First-principles data

crystal & symmetry & case & expt. & method & remark & highest optical phonon frequency at Γ [cm-1] \\
\hline
TaW₇ & Im3̄m, #229 & - & - & r²SCAN & without LO-TO splitting & 227 \\
rock-salt ZrC & Fm-3m & - & zone-centre TO phonon 13 THz, or 434 cm⁻¹ (zone-centre optical mode, TO and LO not distinguished) & GGA-PBEsol & without LO-TO splitting & 440 \\
δ-H₂Ti & Fm3̄m, #225 & - & - & PET-OMAD-S (machine-learned potential) & without LO-TO splitting & 1328 \\
hexagonal Li3P & P63/mmc & -1% biaxial strain in the (0001) plane & - & MS2 & without LO-TO splitting & 502 \\
CaMg₂P₂ & P3̄m1, #164 & - & - & GGA-PBEsol & without LO-TO splitting & 328 \\
Al₅W & P6₃22, #182 & - & - & PET-OMAD-S (machine-learned potential) & without LO-TO splitting & 393 \\
NbTaRuC & P-6m2 & - & - & PET-MAD-S 1.6 (machine-learned potential) & without LO-TO splitting & 589 \\
AlC₂Ti & R3̄m, #166 & - & - & PET-OMat-S (machine-learned potential) & without LO-TO splitting & 689 \\
L12 GeNi₃ & - & under an applied pressure of 12 GPa & - & GGA-PBEsol & without LO-TO splitting & 332 \\
hcp Ti & - & - & - & PET-OMAD-S (machine-learned potential) & without LO-TO splitting & 228 \\
L10 AuCu & - & - & - & GGA-PBEsol & without LO-TO splitting & 205 \\
AlB2-type B₂Ti & - & - & - & GGA-PBEsol & without LO-TO splitting & 901 \\